Computed values

With PW6B95-D3(BJ)//ωB97X-D3(BJ), we obtain for the gas-phase addition Mo((CH3)3CN)2Cl2 + HI → Mo((CH3)3CNH)((CH3)3CN)Cl2I (remark: not checked against measurements) an activation enthalpy at 298 K (from separated reactants, singlet path) of 4.4 kJ/mol. With PW6B95-D3(BJ)//ωB97X-D3(BJ), we obtain for the gas-phase reaction Ru(acac)2(CO) + cyclo[NHSiH2NHSiH2] → RuH(cyclo[NSiH2NHSiH2])(acac)2(CO) (second reactant: a molecular model of a silazane ring of two Si; surface modeled: silicon nitride; acac: acetylacetonate) (remark: not checked against measurements; a structure keeps a stray imaginary mode) an activation enthalpy at 298 K (from separated reactants, singlet path) of 188.5 kJ/mol. With r²SCAN-D4//ωB97X-D3(BJ), we obtain for the gas-phase addition Mo((CH$_3$)$_3$CN)2(N(CH$_3$)$_2$)2 + SiH$_4$ → Mo((CH$_3$)$_3$CNH)((CH$_3$)$_3$CN)(N(CH$_3$)$_2$)2(SiH$_3$) (remark: not checked against measurements) an activation enthalpy at 298 K (from separated reactants, singlet path) of 154.6 kJ/mol. Calculations on the gas-phase conversion of Ti(CH$_3$)Cl$_3$ to Ti(SiHCl$_2$)Cl$_3$ via silylation by SiH$_2$Cl$_2$ with release of CH$_4$ with PBE0-D3(BJ)//ωB97X-D3(BJ) (remark: not checked against measurements) yield an activation enthalpy at 298 K (from separated reactants, singlet path) of 89.9 kJ/mol. With ωB97M-V//ωB97X-D3(BJ), we obtain for the gas-phase ligand exchange GeH4 + Al(N(CH3)2)3 → GeH3N(CH3)2 + AlH(N(CH3)2)2 (remark: not checked against measurements; the saddle lies below the separated products) an activation enthalpy at 298 K (from separated reactants, singlet path) of 51.3 kJ/mol. With r²SCAN-D4//ωB97X-D3(BJ), we obtain for the gas-phase oxidative addition of HF to Rh(CH$_2$CHCH$_2$)(CO)$_2$ to form RhH(CH$_2$CHCH$_2$)F(CO)$_2$ (remark: the same calculation in ωB97M-V missed its lab check on activation energies) an activation enthalpy at 298 K (from separated reactants, singlet path) of 119.2 kJ/mol. Calculations on the homogeneous gas-phase protolytic reaction between Nb(CH$_3$)$_3$Cl$_2$ and HCOOH producing Nb(HCOO)(CH$_3$)$_2$Cl$_2$ and CH$_4$ with r²SCAN-D4//ωB97X-D3(BJ) (remark: the same calculation in ωB97M-V missed its lab check on activation energies) yield an activation enthalpy at 298 K (from separated reactants, singlet path) of -3.2 kJ/mol. With r²SCAN-D4//ωB97X-D3(BJ), we obtain for the gas-phase protolysis Co(Me-amd)2 + N2H4 → Co(Me-amd)(NH2NH) + HMe-amd (HMe-amd: N,N'-dimethylacetamidine, Me-amd: N,N'-dimethylacetamidinate) (remark: the same calculation in ωB97M-V missed its lab check on activation energies; the saddle lies below the separated products) an activation enthalpy at 298 K (from separated reactants, quartet path) of -47.9 kJ/mol. Calculations on the homogeneous gas-phase protolytic reaction between AlH(CH$_3$)$_2$ and PH$_3$ producing AlH(CH$_3$)(PH$_2$) and CH$_4$ with PW6B95-D3(BJ)//ωB97X-D3(BJ) (remark: the same calculation in ωB97M-V missed its lab check on activation energies) yield an activation enthalpy at 298 K (from separated reactants, singlet path) of 78.0 kJ/mol. Calculations on the homogeneous gas-phase protolytic reaction between SiHCl$_2$F and HF producing SiHClF$_2$ and HCl with PBE0-D3(BJ)//ωB97X-D3(BJ) (remark: the same calculation in ωB97M-V missed its lab check on activation energies) yield an activation enthalpy at 298 K (from separated reactants, singlet path) of 95.0 kJ/mol. With ωB97M-V//ωB97X-D3(BJ), we obtain for the gas-phase ligand exchange Sn(N(CH3)2)4 + SiH2Cl2 → Sn(N(CH3)2)3Cl + SiH2ClN(CH3)2 (remark: not checked against measurements; part of the path wasn't followed, so the barrier may be higher; a lower saddle may exist) an activation enthalpy at 298 K (from separated reactants, singlet path) of -10.0 kJ/mol. Calculations on the homogeneous gas-phase protolytic reaction between NiCl$_2$ and HI producing NiClI and HCl with PBE0-D3(BJ)//ωB97X-D3(BJ) (remark: the same calculation in ωB97M-V missed its lab check on activation energies; the saddle lies below the separated products) yield an activation enthalpy at 298 K (from separated reactants, triplet path) of -39.1 kJ/mol.